β-KFeSiO4; r2SCAN+U; magnetic moment 0.0 Bohr magnetons per atom
tetragonal Mn2Rh (space group I4/mmm); r²SCAN; magnetic moment 0.0 Bohr magnetons per atom
orthorhombic LuNiB2 (space group Pnma); GGA-PBE; magnetic moment 0.0 Bohr magnetons per atom
orthorhombic Co2O(PO4) (space group Pnnm); r2SCAN+U (remark: the magnetic order is undecided); magnetic moment 0.6 Bohr magnetons per atom